Computed values

amorphous ternary oxide containing indium and zinc in a mole ratio of 1 to 3, Zn atom (bonded to 5 O at 2.02 to 2.36 Å), defect-free, quenched sample 2 / LAK on r²SCAN geometries (remark: such values missed their lab check; a learned potential made the glass) / C_Q (e²qQ/h) of ⁶⁷Zn: 16.0 MHz
amorphous InGaZnO_x (In/Ga/Zn molar ratio 1/1/2), Zn atom (bonded to 4 O; 2.96 Å from the defect) at an O vacancy holding one H (charge -1; as H on metal; the missing O was bonded to 2 In and 2 Zn; nearest metals In at 1.7 Å, Zn at 1.9 Å, Zn at 2.0 Å, Zn at 2.6 Å and Zn at 3.3 Å) / LAK on r²SCAN geometries (remark: such values missed their lab check; a learned potential made the glass; it may ionize in a larger cell; metals trap two of the electrons, and in HSE06 such forms are almost never as stable as charge +1; includes a lasting rearrangement of the glass) / C_Q (e²qQ/h) of ⁶⁷Zn: 20.1 MHz
amorphous In-Ga-Zn oxide (In:Ga:Zn = 5:1:3), Zn atom (bonded to 4 O; 3.82 Å from the defect) at interstitial H (charge -1; as H on metal; nearest metals In at 1.8 Å, In at 2.3 Å, In at 2.4 Å, Zn at 2.7 Å and In at 3.4 Å) / LAK on r²SCAN geometries (remark: such values missed their lab check; a learned potential made the glass; usually not the lowest form at this charge; includes a lasting rearrangement of the glass) / C_Q (e²qQ/h) of ⁶⁷Zn: 18.2 MHz
amorphous InGaZnO_x (In/Ga/Zn molar ratio 2/1/1), Zn atom (bonded to 4 O; 3.83 Å from the defect) at interstitial H (charge -1; as H on metal; nearest metals Zn at 1.6 Å, In at 2.0 Å, In at 2.4 Å, Zn at 2.8 Å and Ga at 3.7 Å) / HSE06 on r²SCAN geometries (remark: such values missed their lab check; a learned potential made the glass; usually not the lowest form at this charge; includes a lasting rearrangement of the glass) / C_Q (e²qQ/h) of ⁶⁷Zn: -24.5 MHz
low-density a-InGaZnO4 model with ρ = 4.75 g·cm⁻³, Zn atom (bonded to 4 O at 1.90 to 2.00 Å), defect-free, quenched sample 3 / LAK on r²SCAN geometries (remark: such values missed their lab check; a learned potential made the glass) / C_Q (e²qQ/h) of ⁶⁷Zn: 26.9 MHz
amorphous InGaZnO_x (In/Ga/Zn molar ratio 5/1/6), Zn atom (bonded to 4 O at 1.96 to 2.02 Å), defect-free, quenched sample 3 / r²SCAN with semicore states (remark: such values missed their lab check; a learned potential made the glass; the sign means little, as η is near 1) / C_Q (e²qQ/h) of ⁶⁷Zn: 14.8 MHz
amorphous In-Zn oxide (In:Zn = 1:2), Zn atom (bonded to 4 O; 3.70 Å from the defect) at an O vacancy holding one H (charge +1; as H on metal; the missing O was bonded to 3 In and 1 Zn; nearest metals Zn at 2.1 Å, In at 2.1 Å, In at 2.6 Å, In at 3.1 Å and In at 3.2 Å) / HSE06 on r²SCAN geometries (remark: such values missed their lab check; a learned potential made the glass) / C_Q (e²qQ/h) of ⁶⁷Zn: 25.7 MHz
amorphous InGaZnO_x (In/Ga/Zn molar ratio 1/1/4), Zn atom (neighbours O at 1.87, 1.97 and 1.97 Å; H at 1.68 Å; nearest metal In at 2.66 Å; 1.68 Å from the defect) at interstitial H (charge -1; as H on metal; nearest metals Zn at 1.7 Å, In at 1.8 Å, Zn at 2.6 Å, Ga at 3.2 Å and Zn at 3.2 Å) / HSE06 on r²SCAN geometries (remark: such values missed their lab check; a learned potential made the glass; usually not the lowest form at this charge) / C_Q (e²qQ/h) of ⁶⁷Zn: -20.6 MHz / quadrupolar asymmetry parameter η_Q: 0.55
amorphous InGaZnO_x (In/Ga/Zn molar ratio 1/3/2), Zn atom (bonded to 4 O at 1.96 to 2.03 Å), defect-free, quenched sample 4 / r²SCAN with semicore states (remark: such values missed their lab check; a learned potential made the glass) / C_Q (e²qQ/h) of ⁶⁷Zn: 18.6 MHz
amorphous ternary oxide containing indium and zinc in a mole ratio of 1 to 1, Zn atom (bonded to 4 O; 3.86 Å from the defect) at an O vacancy (charge 0; the missing O was bonded to 2 In and 1 Zn; nearest metals Zn at 1.7 Å, In at 1.7 Å, In at 2.1 Å, In at 3.2 Å and In at 3.4 Å) / r²SCAN (remark: such values missed their lab check; a learned potential made the glass) / C_Q (e²qQ/h) of ⁶⁷Zn: 31.6 MHz / quadrupolar asymmetry parameter η_Q: 0.08
amorphous ternary oxide containing indium and zinc in a mole ratio of 2 to 1, Zn atom (bonded to 5 O; to 4 O without the defect; 2.86 Å from the defect) at interstitial H (charge -1; as a hydroxyl; nearest metals Zn at 2.6 Å, In at 2.7 Å, In at 2.8 Å, Zn at 2.9 Å and In at 3.1 Å) / HSE06 on r²SCAN geometries (remark: such values missed their lab check; a learned potential made the glass; it may ionize in a larger cell; metals trap two of the electrons, and in HSE06 such forms are almost never as stable as charge +1) / C_Q (e²qQ/h) of ⁶⁷Zn: 15.4 MHz
amorphous ternary oxide containing gallium and zinc in a mole ratio of 1 to 5, Zn atom (bonded to 4 O at 1.91 to 2.13 Å), defect-free, quenched sample 2 / LAK on r²SCAN geometries (remark: such values missed their lab check; a learned potential made the glass) / C_Q (e²qQ/h) of ⁶⁷Zn: 22.1 MHz
amorphous ternary oxide containing gallium and zinc in a mole ratio of 1 to 1, Zn atom (with a share of the trapped electrons; neighbours O at 1.93, 1.97 and 2.10 Å; nearest metal Zn at 2.44 Å; 2.42 Å from the defect) at interstitial H (charge -1; as a hydroxyl; nearest metals Ga at 2.4 Å, Zn at 2.4 Å, Zn at 2.7 Å, Zn at 3.1 Å and Zn at 3.2 Å) / r²SCAN (remark: such values missed their lab check; a learned potential made the glass; metals trap two of the electrons, and in HSE06 such forms are almost never as stable as charge +1; includes a lasting rearrangement of the glass) / C_Q (e²qQ/h) of ⁶⁷Zn: 13.8 MHz / quadrupolar asymmetry parameter η_Q: 0.44
amorphous InGaZnO_x (In/Ga/Zn molar ratio 2/1/3), Zn atom (bonded to 5 O; to 4 O without the defect; 3.57 Å from the defect) at an O vacancy (charge +2; the missing O was bonded to 2 In, 1 Ga and 1 Zn; nearest metals In at 2.2 Å, Ga at 2.3 Å, In at 2.3 Å, Zn at 2.9 Å and Zn at 3.4 Å) / LAK on r²SCAN geometries (remark: such values missed their lab check; a learned potential made the glass; includes a lasting rearrangement of the glass) / C_Q (e²qQ/h) of ⁶⁷Zn: -32.9 MHz
amorphous InGaZnO_x (In/Ga/Zn molar ratio 4/2/3), Zn atom (bonded to 4 O; 3.53 Å from the defect) at an O vacancy holding two H (charge +2; as one H on metal and a hydroxyl; the missing O was bonded to 3 In and 1 Zn; nearest metals In at 2.0 Å, Zn at 2.1 Å, In at 2.3 Å, In at 2.7 Å and Ga at 3.1 Å) / HSE06 on r²SCAN geometries (remark: such values missed their lab check; a learned potential made the glass) / C_Q (e²qQ/h) of ⁶⁷Zn: 16.6 MHz
amorphous InGaZnO_x (In/Ga/Zn molar ratio 2/1/2), Zn atom (bonded to 4 O; 3.24 Å from the defect) at interstitial H (charge -1; as a hydroxyl; nearest metals Zn at 2.6 Å, In at 2.7 Å, In at 2.7 Å, Zn at 2.9 Å and In at 2.9 Å) / r²SCAN (remark: such values missed their lab check; a learned potential made the glass; it may ionize in a larger cell; metals trap two of the electrons, and in HSE06 such forms are almost never as stable as charge +1) / C_Q (e²qQ/h) of ⁶⁷Zn: 18.5 MHz / quadrupolar asymmetry parameter η_Q: 0.72
amorphous ternary oxide containing gallium and zinc in a mole ratio of 1 to 2, Zn atom (bonded to 5 O at 1.95 to 2.38 Å), defect-free, quenched sample 2 / r²SCAN with semicore states (remark: such values missed their lab check; a learned potential made the glass) / C_Q (e²qQ/h) of ⁶⁷Zn: 23.0 MHz
amorphous In-Ga-Zn oxide (In:Ga:Zn = 4:1:1), Zn atom (neighbours O at 1.92, 2.07, 2.10 and 2.22 Å; H at 1.76 Å; nearest metal In at 2.78 Å; 1.64 Å from the defect) at an O vacancy holding one H (charge -1; as H on metal; the missing O was bonded to 3 In and 1 Zn; nearest metals Zn at 1.6 Å, In at 2.1 Å, In at 2.2 Å, In at 3.6 Å and In at 3.7 Å) / HSE06 on r²SCAN geometries (remark: such values missed their lab check; a learned potential made the glass; it may ionize in a larger cell; metals trap two of the electrons, and in HSE06 such forms are almost never as stable as charge +1; includes a lasting rearrangement of the glass) / C_Q (e²qQ/h) of ⁶⁷Zn: 32.8 MHz / quadrupolar asymmetry parameter η_Q: 0.33
amorphous InGaZnO_x (In/Ga/Zn molar ratio 1/2/1), Zn atom (bonded to 3 O; 3.98 Å from the defect) at interstitial H (charge -1; as a hydroxyl; nearest metals Zn at 2.4 Å, Ga at 2.5 Å, Zn at 2.6 Å, Ga at 2.7 Å and Zn at 2.7 Å) / r²SCAN (remark: such values missed their lab check; a learned potential made the glass; it may ionize in a larger cell; metals trap two of the electrons, and in HSE06 such forms are almost never as stable as charge +1) / C_Q (e²qQ/h) of ⁶⁷Zn: 50.8 MHz / quadrupolar asymmetry parameter η_Q: 0.47
amorphous InGaZnO_x (In/Ga/Zn molar ratio 1/3/6), Zn atom (bonded to 4 O; 2.79 Å from the defect) at interstitial H (charge -1; as H on metal; nearest metals Zn at 1.7 Å, In at 1.9 Å, Zn at 2.8 Å, Zn at 2.9 Å and Zn at 3.2 Å) / r²SCAN (remark: such values missed their lab check; a learned potential made the glass; usually not the lowest form at this charge) / C_Q (e²qQ/h) of ⁶⁷Zn: -18.8 MHz / quadrupolar asymmetry parameter η_Q: 0.50
amorphous ternary oxide containing indium and zinc in a mole ratio of 5 to 1, Zn atom (bonded to 4 O at 1.96 to 2.01 Å), defect-free, quenched sample 1 / LAK on r²SCAN geometries (remark: such values missed their lab check; a learned potential made the glass) / C_Q (e²qQ/h) of ⁶⁷Zn: -14.5 MHz
amorphous InGaZnO_x (In/Ga/Zn molar ratio 3/1/2), Zn atom (bonded to 5 O; 2.27 Å from the defect) at interstitial H (charge -1; as a hydroxyl; nearest metals Zn at 2.3 Å, In at 2.4 Å, In at 2.7 Å, In at 2.8 Å and In at 3.0 Å) / HSE06 on r²SCAN geometries (remark: such values missed their lab check; a learned potential made the glass; metals trap two of the electrons, and in HSE06 such forms are almost never as stable as charge +1; includes a lasting rearrangement of the glass) / C_Q (e²qQ/h) of ⁶⁷Zn: 15.9 MHz